Computed values

Within r2SCAN+rVV10, one Ar atom in densified a-SiO₂ (bottleneck of one cell, ring = 7 Si + 7 O, d(bottleneck center–nearest atom) = 1.83 Å in the unperturbed host, guest–host d_min = 2.43 Å for Ar···O) (remark: the glass is a bond-switching model) is found to have a site-to-site jump distance across the barrier of 5.3 Å, a Δr_max of the glass atoms (initial to final state of the jump) of 0.4 Å, an E_TS − E(shallower site) for that single hop at coarser settings of 2.04 eV and an energy barrier for that single jump from its lower-energy side at coarser settings of 2.55 eV.
One CO2 molecule in low-k organosilicate glass (SiCOH) with a 2:3 CH3:Si ratio (Si₂₇C₁₈O₄₅H₅₄ supercell) (at the bottleneck of one simulation cell, centered 1.68 Å from the nearest atom of the unperturbed glass, shortest guest–host contact O···H 2.33 Å) was studied in r2SCAN+rVV10 (remark: the glass is a bond-switching model), where its site-to-site jump distance across the barrier equals 5.1 Å, its Δr_max of the glass atoms (initial to final state of the jump) equals 1.7 Å, its E_TS − E(shallower site) for that single hop at coarser settings equals 0.05 eV and its energy barrier for that single jump from its lower-energy side at coarser settings equals 0.50 eV.